planar-constrained hexagonal h-GaN doped with Si on 6.25% of cation sites and charge-balanced by 2.08% cation vacancies, zero pressure, one Ga44Si3N48 SQS / r2SCAN+rVV10 / effective coordination number (ECN) of Ga: 3.5 / average bond length lav of Ga: 1.929 Å / effective coordination number (ECN) of Si: 3.7 / average bond length lav of Si: 1.774 Å / effective coordination number (ECN) of N: 3.4 / average bond length lav of N: 1.915 Å
Mn solute at the Σ13(510)[001] symmetric tilt grain boundary of fcc Cu, Cu-site substitution, solute areal density 3.07 nm⁻² / r2SCAN meta-GGA / minimum Mn-Cu internuclear distance: 2.64 Å / net atomic charge of the Mn solute from Bader analysis: 0.82 e / normal expansion relative to the clean grain boundary: 0.04 Å / magnetic moment of the Mn solute: 4.19 Bohr magnetons
4H-SiC (space group P63mc, No. 186), Se substituting for C (SeC), h configuration on the C sublattice, M(q = +1) = 1 μ_B, M(q = 0) = 0 μ_B / HISS (remark: from an extrapolated curve; such barriers missed their lab check, and real ones can be far lower) / height of the crossing point above the initial-state minimum in the configuration coordinate diagram, electron capture at q = +1: 0.01 eV
RuO2/Ru(10-15) / r2SCAN+rVV10//rev-vdW-DF2 (remark: the same calculation in rev-vdW-DF2 missed its lab check on binding energies) / adsorption free energy in the harmonic approximation at 200 °C and 10 Pa: -5.70 eV / adsorption free energy in the harmonic approximation at 300 °C and 10 Pa: -5.42 eV / adsorption free energy in the harmonic approximation at 400 °C and 10 Pa: -5.15 eV